As measured, Al2Si2O7 (metakaolinite) has a density of 2.6 g/cm³ (298 K).
Q: What does r2SCAN give for Al₂Si₂O₇ in P3̄1m?
A: The volumetric mass density is 3.01 g cm⁻³, the decomposition energy ΔEd (compound minus competing phases) is 23 meV/atom and the cohesive energy is 6.44 eV atom⁻¹.

Task: estimate the r2SCAN result for CaZnAl in P6̄m2.
Answer: atomic volume 21.9 Å3/atom

Task: estimate the r2SCAN result for La₄BiO₄Br in C2/c.
Answer: volumetric mass density 6.72 g cm⁻³ and cohesive energy 6.12 eV atom⁻¹

Task: estimate the r2SCAN result for KHgCd in Pmna.
Answer: total magnetic moment per atom 0.00 μB/atom

Q: What does r2SCAN give for PbCuO2 in Imma?
A: The calculated direct gap Eg^dir is 1.17 eV.

Q: What does r2SCAN give for Li₂MnOSe in P4/mbm?
A: The atomic volume is 12.9 Å3/atom.

Q: What does r²SCAN+U give for Pb₂FeReO₆ in P4/mmm?
A: The largest atom-resolved magnetic moment is 3.92 μB, the μ_0M_s is 0.00 T, the Fermi-level spin polarization magnitude is 0.0 % and the FM stabilisation energy against the most favourable competing order is -4.1 meV per magnetic atom.

Experiment gives PbS3O6 (phase not stated) a formation enthalpy of -1.227 eV/atom (298 K).
Q: What does PBE give for PbS₃O₆ in C2?
A: The enthalpy of formation is -1.10 eV atom⁻¹.

Q: What does r2SCAN give for Cs₂TlCrF₆ in Fm3̄m?
A: The atomic volume is 19.3 Å3/atom.

Q: What does r2SCAN give for KInAt₄ in I4̄2m?
A: The volumetric mass density is 5.23 g cm⁻³ and the decomposition energy ΔEd (compound minus competing phases) is -27 meV/atom.

Q: What does r2SCAN give for Ba₂ScOsO₆ in P4/mmm?
A: The enthalpy of formation is -2.68 eV atom⁻¹.

Q: What does r²SCAN+U give for AlCr₃O₆ in P2?
A: The largest altermagnetic band splitting is 0.14 eV, the average AM spin splitting is 0.024 eV and the energy gain of the most stable altermagnetic configuration over the lowest non-altermagnetic one is 8.0 meV per magnetic atom.

Q: What does the RPA on formation and cohesion (on PBEsol's orbitals) give for Ba₂AuAs in R3̄m (remark: from grey As)?
A: The RPA energy of formation ΔEf is -1.03 eV atom⁻¹.

Q: What does r²SCAN+U give for FeNbV₂O₈ in Cm?
A: The volumetric mass density is 4.28 g cm⁻³.

Q: What does r²SCAN+U give for cesium chromium tribromide in C2/c?
A: The total magnetic moment per atom is 0.00 μB/atom.

Task: estimate the rev-vdW-DF2 result for arsine in R3.
Answer: enthalpy of formation 0.12 eV atom⁻¹

Task: estimate the r2SCAN result for Nd₃Pd₃Bi₄ in R3.
Answer: bulk elastic modulus 74 GPa

Q: What does r2SCAN give for Ba₃Ho₄O₉ in R32?
A: The enthalpy of formation is -3.50 eV atom⁻¹.

Q: What does r2SCAN give for Li₃OsO₄ in I4/mmm?
A: The volumetric mass density is 6.71 g cm⁻³, the decomposition energy ΔEd (compound minus competing phases) is 83 meV/atom and the cohesive energy is 4.74 eV atom⁻¹.

Task: estimate the r2SCAN result for CsKCo₂O₄ in P1.
Answer: volumetric mass density 4.43 g cm⁻³, decomposition energy ΔEd (compound minus competing phases) 58 meV/atom and cohesive energy 4.20 eV atom⁻¹

Task: estimate the r²SCAN+rVV10 result for RuBr₂F₂ in Cmmm.
Answer: volumetric mass density 5.10 g cm⁻³, decomposition energy ΔEd (compound minus competing phases) -58 meV/atom and cohesive energy 3.49 eV atom⁻¹

Experiment gives HgS (F-43m) a formation enthalpy of -53.6 kJ/mol (black, cubic).
Q: What does r²SCAN+rVV10 give for β-mercury sulfide?
A: The enthalpy of formation is -0.20 eV atom⁻¹.

Task: estimate the r2SCAN result for Ca₆HgPbO₂ in Fm3̄m.
Answer: enthalpy of formation -1.61 eV atom⁻¹

Task: estimate the RPBE against the same mixture result for Rb₃K₅Be₈O₁₂ in Pm (compare: mixture).
Answer: E_RPBE(compound) − E_RPBE(competing-phase mixture) -10 meV/atom